compound; system; functional; remark; ¹⁷O C_Q [MHz]
underdense amorphous InGaZnO₄ of density 4.75 g/cm³; "O atom (bonded to 1 In, 1 Ga and 1 Zn; 3.87 Å from the defect) at interstitial H (charge -1; as a hydroxyl; nearest metals In at 2.5 Å, Zn at 2.6 Å, In at 2.8 Å, Zn at 2.8 Å and Zn at 2.8 Å)"; HSE06 on r2SCAN geometries; "such values missed their lab check; a learned potential made the glass; metals trap two of the electrons, and in HSE06 such forms are almost never as stable as charge +1; includes a lasting rearrangement of the glass"; 4.94